First-principles data

With rev-vdW-DF2//r²SCAN+rVV10, we obtain for dried amorphous SiO2 with strained, exposed Si sites, 1.4 free OH/nm² and adsorbed Si2H6 (coverage 0.69 per nm², reacted: split into Si2H5 (on O) and H (on Si), 1 Si-H bond opened) (remark: the same calculation in r2SCAN+rVV10 missed its lab check; one small patch, and a learned potential made the glass; the surface is metastable, as it has a lower form; other products may be lower) an energy of reactive adsorption from the gas phase, negative for exothermic adsorption of -2.50 eV.